First-principles data

PBEsol on r²SCAN geometries gives Y on Mo's site at the top of the slip by 1/2[11-1] on (112) in Mo (Im-3m) (remark: not checked against measurements) a ΔE_seg (site adjacent to the fault plane, nearest position, negative = segregation favored) of -0.830 eV.
RPBE on r²SCAN geometries gives Nb replacing Ta at a stacking fault with (0001) fault plane in TaSi₂ (tantalum disilicide) (P6₂22, #180) (R = 1/6[21̄1̄0]) (remark: not checked against measurements) a ΔE_seg (site adjacent to the fault plane, nearest position, negative = segregation favored) of 0.000 eV.
r2SCAN meta-GGA gives Ga substituting for Ru at the (110) antiphase boundary in RuAl (ruthenium monoaluminide) (Pm3̄m, #221) (fault vector 1/2[11̄1], slid laterally off the ideal configuration) (remark: not checked against measurements; the reference site may not be converged) a ΔE_seg (site adjacent to the fault plane, nearest position, negative = segregation favored) of 0.153 eV and a ΔE_seg (most favorable site near the fault, negative = segregation favored) of -0.005 eV.
RPBE on r²SCAN geometries gives Cu_Ti at the unstable stacking fault along the 1/2[11̄0] slip path on (110) in TiN (titanium mononitride) (Fm3̄m, #225) (remark: not checked against measurements) a ΔE_seg (site adjacent to the fault plane, nearest position, negative = segregation favored) of -0.764 eV.
PBEsol on r²SCAN geometries predicts that Cl substituting for Te at the (111) coherent twin boundary in CdTe (cadmium(II) telluride) (F4̄3m, #216) (rotational twin, charge state +1) (remark: not checked against measurements) has a dopant segregation energy at the site closest to the fault plane, taken from the side of the polar fault with the lower dopant energy, negative values meaning segregation is favored of -0.015 eV.
HSE06 on r²SCAN geometries gives Ti on In's site at the antiphase boundary on (110) in InAs (F-43m) (after sliding sideways from the ideal structure, charge +1) (remark: not checked against measurements; the reference site may not be converged) a ΔE_seg (site adjacent to the fault plane, nearest position, negative = segregation favored) of 0.581 eV and a ΔE_seg (most favorable site near the fault, negative = segregation favored) of 0.034 eV.
r2SCAN meta-GGA gives S_W at the unstable stacking fault along the 1/2[111̄] slip path on (112) in W (wolfram) (Im3̄m, #229) (remark: not checked against measurements; a lower structure may be missing) a ΔE_seg (site adjacent to the fault plane, nearest position, negative = segregation favored) of -2.014 eV.
r2SCAN meta-GGA gives interstitial Cu at the inversion domain boundary of the type IDB* on (10-10) in InN (P63mc) (charge +1) (remark: not checked against measurements) an E_seg at the most favorable fault site, negative for attraction to the fault of -0.725 eV.
HSE06 on r²SCAN geometries (VASP) predicts that substitutional Sn on the Si site at the (3,1) single Shockley stacking fault on the (0001) plane in SiC (carborundum) (P6₃mc, #186) (4H polytype, Zhdanov stacking sequence running towards the silicon face, in the 0 charge state) (remark: not checked against measurements) has a stacking-fault segregation energy (site closest to the fault plane, bulk h-site reference, negative if favorable) of 0.043 eV and a segregation energy at the most stable site near the fault (relative to the bulk hexagonal site, negative if bound) of -0.002 eV.
r2SCAN meta-GGA predicts that Mo substituting for Al at the (110) antiphase boundary in RhAl (rhodium aluminide) (Pm3̄m, #221) (fault vector 1/2[11̄1], slid laterally off the ideal configuration) (remark: not checked against measurements; the guest's magnetic state differs between sites) has a ΔE_seg (site adjacent to the fault plane, nearest position, negative = segregation favored) of -1.081 eV.
PBEsol on r²SCAN geometries predicts that Fe substituting for In at the (110) antiphase boundary in InP (indium(III) phosphide) (F4̄3m, #216) (with an in-plane translation away from the ideal structure, q = 0) (remark: not checked against measurements; the reference site may not be converged; a structure wasn't relaxed in its final electronic state) has a ΔE_seg (site adjacent to the fault plane, nearest position, negative = segregation favored) of -0.027 eV and a ΔE_seg (most favorable site near the fault, negative = segregation favored) of -0.058 eV.
PBEsol on r²SCAN geometries predicts that S_O at the (0001) I1 stacking fault in ZnO (zinc(II) oxide) (P6₃mc, #186) (defect charge of 0) (remark: not checked against measurements) has a ΔE_seg (site adjacent to the fault plane, nearest position, negative = segregation favored) of -0.038 eV and a ΔE_seg (most favorable site near the fault, negative = segregation favored) of -0.040 eV.
PBEsol on rescaled r²SCAN geometries (VASP) predicts that Se substituting for As at the (111) coherent twin boundary in BAs (boron monoarsenide) (F4̄3m, #216) (rotational twin, charge state +1) (remark: not checked against measurements; uncertain by about 0.005 eV from the potential step across the fault) has a dopant segregation energy at the site closest to the fault plane, taken from the side of the polar fault with the lower dopant energy, negative values meaning segregation is favored of 0.021 eV and a dopant segregation energy at the most favorable site near the fault, taken from the side of the polar fault with the lower dopant energy, negative values meaning segregation is favored of -0.004 eV.
RPBE on r²SCAN geometries gives Te on Ru's site at the I1 stacking fault on (0001) in Ru (P63/mmc) (remark: not checked against measurements; the reference site may not be converged) a ΔE_seg (site adjacent to the fault plane, nearest position, negative = segregation favored) of -0.537 eV.
RPBE on r²SCAN geometries predicts that Ru substituting for Au at an intrinsic stacking fault (ISF) on (111) in Au (gold) (Fm3̄m, #225) (remark: not checked against measurements) has a ΔE_seg (site adjacent to the fault plane, nearest position, negative = segregation favored) of 0.095 eV and a ΔE_seg (most favorable site near the fault, negative = segregation favored) of 0.009 eV.
r2SCAN meta-GGA predicts that P substituting for N at the (111) coherent twin boundary in BN (boron nitride) (F4̄3m, #216) (rotational twin, charge state 0) (remark: not checked against measurements) has a ΔE_seg (site adjacent to the fault plane, nearest position, negative = segregation favored) of -0.103 eV and a change in fault energy per 1% of sites, estimated for a dilute random solid solution of -0.4 mJ/m².
HSE06 on r²SCAN geometries (VASP) gives Si substituting for P at the (111) coherent twin boundary in BP (boron monophosphide) (F4̄3m, #216) (rotational twin, charge state -1) (remark: not checked against measurements; uncertain by about 0.005 eV from the potential step across the fault) a dopant segregation energy at the site closest to the fault plane, taken from the side of the polar fault with the lower dopant energy, negative values meaning segregation is favored of -0.052 eV.
r²SCAN+rVV10 on rescaled rev-vdW-DF2 geometries predicts that the CoSi(100) surface (Co/Si-terminated) containing one Si_Co defect at a depth of 3.0 Å (remark: the same calculation in rev-vdW-DF2 missed its lab check on pure metals; the slab may have a lower magnetic state; metastable, as a structure with a displaced host atom lies lower) has a segregation energy E_seg with respect to the same type of site at a depth of 4.3 Å (negative if this site is favoured) of -0.55 eV.
PBEsol on r²SCAN geometries predicts that Ga on W's site at the stacking fault on (110) in WSi2 (I4/mmm) (with a shift of 1/4[1-11]) (remark: not checked against measurements) has a ΔE_seg (site adjacent to the fault plane, nearest position, negative = segregation favored) of -0.061 eV and a ΔE_seg (most favorable site near the fault, negative = segregation favored) of -0.292 eV.
PBEsol on r²SCAN geometries gives Se_Ti at the (0001) I2 stacking fault in Ti (titanium) (P6₃/mmc, #194) (remark: not checked against measurements; the reference site may not be converged) a ΔE_seg (site adjacent to the fault plane, nearest position, negative = segregation favored) of -0.454 eV.
PBEsol on r²SCAN geometries gives V substituting for Cu at the unstable stacking fault for 1/2[11̄0] slip on (110) in Cu (copper) (Fm3̄m, #225) (remark: not checked against measurements) a ΔE_seg (site adjacent to the fault plane, nearest position, negative = segregation favored) of 0.092 eV and a ΔE_seg (most favorable site near the fault, negative = segregation favored) of -0.044 eV.
RPBE on rescaled r²SCAN geometries (VASP) predicts that Li substituting for Ag at an intrinsic stacking fault (ISF) on (111) in Ag (elemental silver) (Fm3̄m, #225) (remark: not checked against measurements) has a ΔE_seg (site adjacent to the fault plane, nearest position, negative = segregation favored) of -0.004 eV.
r2SCAN meta-GGA gives Ca substituting for Zn at an intrinsic stacking fault (ISF) on (111) in ZnSe (zinc(II) selenide) (F4̄3m, #216) (defect charge of 0) (remark: not checked against measurements) a ΔE_seg (site adjacent to the fault plane, nearest position, negative = segregation favored) of -0.095 eV and a change in fault energy per 1% of sites, estimated for a dilute random solid solution of -1.8 mJ/m².
RPBE on r²SCAN geometries gives Ti substituting for Ni at the (110) antiphase boundary in NiAl (nickel monoaluminide) (Pm3̄m, #221) (fault vector 1/2[11̄1], slid laterally off the ideal configuration) (remark: not checked against measurements; this method finds another magnetic state) a ΔE_seg (site adjacent to the fault plane, nearest position, negative = segregation favored) of -0.502 eV.